Eu2CN2Cl2 (C2/m, monoclinic), (100) surface plane, 14.2 Å thick by HSE06 → magnetization M 2.0 Bohr magnetons per atom
HfVO4 (P21/c, monoclinic), (001) surface plane, 4.9 Å thick by vdW-DF → magnetization M 0.2 Bohr magnetons per atom
Mo4CoGaSe7S (R3m, rhombohedral) by r2SCAN → magnetization M 0.1 Bohr magnetons per atom
Co2Cu2Ni3 (P-1, triclinic) by r2SCAN → magnetization M 0.8 Bohr magnetons per atom
CoSeBr (Pmmn) by HSE06 → magnetization M 0.0 Bohr magnetons per atom
DyNi2P2 (I4/mmm, tetragonal) by rev-vdW-DF2+U+SOC → magnetization M 1.0 Bohr magnetons per atom
Cr2TiHf2N5 (Imm2, orthorhombic) by PBEsol → magnetization M 0.4 Bohr magnetons per atom
USbAs (P4/nmm, tetragonal) by PBEsol → magnetization M 0.5 Bohr magnetons per atom
BaIr (R-3m), (11-20) surface, 6.5 Å film by PBEsol (remark: doubtful) → magnetization M 0.1 Bohr magnetons per atom
Cs2KCrBr6 (Fm-3m, cubic), (110) surface plane, 15.7 Å thick by HSE12 → magnetization M 0.3 Bohr magnetons per atom
CoCrS2Br2 (P21/m) by rev-vdW-DF2 → magnetization M 0.5 Bohr magnetons per atom
Tb2O3 (terbium(III) oxide) (P-3m1, trigonal), (0001) surface plane, 5.8 Å thick by PBEsol+U → magnetization M 2.4 Bohr magnetons per atom
Co2AgAl4 (R3m), (11-20) surface, 4.2 Å film by WC → magnetization M 0.4 Bohr magnetons per atom
Cr2Co2C (C2/m, monoclinic) by PBEsol (remark: doubtful) → magnetization M 0.5 Bohr magnetons per atom
DyAu2Al2 (P4/nmm, tetragonal) by MS0 → magnetization M 0.9 Bohr magnetons per atom
Rb3CrF6 (Fm-3m, cubic) by vdW-DF → magnetization M 0.3 Bohr magnetons per atom
Pt8Ni (I4/mmm), (100) surface, 8.2 Å film by r2SCAN (remark: doubtful) → magnetization M 0.4 Bohr magnetons per atom
Mn2Zn5 (C2/c, monoclinic), (110) surface plane, 8.6 Å thick by r2SCAN (remark: not the ground state) → magnetization M 1.1 Bohr magnetons per atom
rhombohedral lanthanum manganite by r2SCAN → magnetization M 0.8 Bohr magnetons per atom
Fe2Ni7 (P-31m, trigonal), (0001) surface plane, 6.0 Å thick by r2SCAN+rVV10 → magnetization M 1.3 Bohr magnetons per atom
TiVRuSn (F-43m, cubic), (110) surface plane, 11.1 Å thick by r2SCAN+D3(BJ) → magnetization M 0.8 Bohr magnetons per atom
MgVO3 (Cmcm), (010) surface, 10.1 Å film by LDA → magnetization M 0.2 Bohr magnetons per atom
NaLiMnBr2Cl2 (Pm, monoclinic) by r2SCANh → magnetization M 0.7 Bohr magnetons per atom
LiCeSn2 (Cmcm), (001) surface, 9.0 Å film by PBEsol → magnetization M 0.2 Bohr magnetons per atom
Y2MnGa3 (P63/mmc), (10-10) surface, 4.8 Å film by r2SCAN+rVV10 → magnetization M 0.6 Bohr magnetons per atom
ZrTaCoSi2 (I-4m2, tetragonal) by PBEsol → magnetization M 0.3 Bohr magnetons per atom
Pu2SbP (P4/mmm, tetragonal) by MGGAC → magnetization M 2.5 Bohr magnetons per atom
RuCoCu (P-3m1, trigonal) by PBEsol → magnetization M 0.5 Bohr magnetons per atom
Rb2MnHgCl6 (Fm-3m, cubic), (100) surface plane, 10.8 Å thick by LDA (remark: not the ground state) → magnetization M 0.5 Bohr magnetons per atom
Mg5VO6 (C2/m, monoclinic), (010) surface plane, 9.0 Å thick by r2SCAN+D3(BJ)-ATM (remark: doubtful) → magnetization M 0.2 Bohr magnetons per atom
Rb2RhF6 (P-3m1, trigonal), (11-20) surface plane, 5.9 Å thick by PBEsol → magnetization M 0.1 Bohr magnetons per atom
elpasolite Rb2NaCrF6 by r2SCAN+rVV10 → magnetization M 0.3 Bohr magnetons per atom